Computed values

According to ωB97M-V//ωB97X-D3(BJ), the reactant-side complex (gas-phase ligand exchange, HfH₂F₂ + AlH₃ → HfH₃F + AlH₂F) (S = 0) (remark: not checked against measurements) has an enthalpy at 298 K relative to the separated reactants of -150.1 kJ/mol.
At the PBE0-D3(BJ)//ωB97X-D3(BJ) level, the reactant complex of the gas-phase oxidative addition IrCp(CO) + HBr → IrHCpBr(CO) (on the triplet surface) (remark: not checked against measurements; strong spin-orbit coupling is left out) shows an enthalpy at 298 K relative to the separated reactants of -40.2 kJ/mol.
According to PW6B95-D3(BJ)//ωB97X-D3(BJ), the pre-reaction complex of the gas-phase protolysis TiF₄ + CH₃C(O)OH → Ti(CH₃C(O)O)F₃ + HF (S = 0) (remark: not checked against measurements) has an enthalpy at 298 K relative to the separated reactants of -65.8 kJ/mol.
According to ωB97M-V//ωB97X-D3(BJ), an intermediate of the gas-phase ligand exchange Mo(CH2CHCH2)4 + AlH3 → MoH(CH2CHCH2)3 + AlH2(CH2CHCH2) (singlet, with both the old and the new bonds) (remark: not checked against measurements) has an enthalpy at 298 K relative to the separated reactants of -68.0 kJ/mol.
According to PW6B95-D3(BJ)//ωB97X-D3(BJ), the reactant complex of the gas-phase protolysis Ir(cod)Cp + HI → Ir(cod)I + CpH (singlet; cod: 1,5-cyclooctadiene) (remark: not checked against measurements) has an enthalpy at 298 K relative to the separated reactants of -28.7 kJ/mol.
According to PBE0-D3(BJ)//ωB97X-D3(BJ), an intermediate of the gas-phase ligand exchange Pt(acac)2 + Al(CH3)2Cl → Pt(acac)Cl + Al(acac)(CH3)2 (singlet, with both the old and the new bonds; acac: acetylacetonate) (remark: not checked against measurements) has an enthalpy at 298 K relative to the separated reactants of -82.0 kJ/mol.
According to PW6B95-D3(BJ)//ωB97X-D3(BJ), the reactant complex of the gas-phase oxidative addition Ru(dmbd)(CO)2 + H2S → RuH(dmbd)(SH)(CO)2 (singlet; dmbd: 2,3-dimethylbutadiene) (remark: not checked against measurements) has an enthalpy at 298 K relative to the separated reactants of -84.5 kJ/mol.
According to ωB97M-V//ωB97X-D3(BJ), the reactant-side complex (gas-phase ligand exchange, WH₂(O)Cl₂ + AlH₃ → WH₃(O)Cl + AlH₂Cl) (S = 0) (remark: not checked against measurements) has an enthalpy at 298 K relative to the separated reactants of -128.2 kJ/mol.
According to PBE0-D3(BJ)//ωB97X-D3(BJ), the reactant complex of the gas-phase abstraction Sc(Me-amd)Cp2 + OH → Sc(CH3NC(CH3)NCH2)Cp2 + H2O (doublet; Me-amd: N,N'-dimethylacetamidinate) (remark: not checked against measurements) has an enthalpy at 298 K relative to the separated reactants of -131.7 kJ/mol.
At the PBE0-D3(BJ)//ωB97X-D3(BJ) level, the reactant complex of the gas-phase protolysis Co(Me-amd)2 + HCl → Co(Me-amd)Cl + HMe-amd (quartet; HMe-amd: N,N'-dimethylacetamidine, Me-amd: N,N'-dimethylacetamidinate) (remark: not checked against measurements) shows an enthalpy at 298 K relative to the separated reactants of -43.3 kJ/mol.
At the PW6B95-D3(BJ)//ωB97X-D3(BJ) level, the reactant adduct in the vapor-phase protolysis step Ta(NH₂)₂I₃ + NH₃ → Ta(NH₂)₃I₂ + HI (S = 0) (remark: not checked against measurements) shows an enthalpy at 298 K relative to the separated reactants of -103.4 kJ/mol.
According to PW6B95-D3(BJ)//ωB97X-D3(BJ), the reactant complex of the gas-phase abstraction Pt(MeCp)(CH3)3 + CF3 → Pt(cyclo[C(CH2)CHCHCHCH])(CH3)3 + CHF3 (spin doublet) (remark: not checked against measurements) has an enthalpy at 298 K relative to the separated reactants of -4.7 kJ/mol.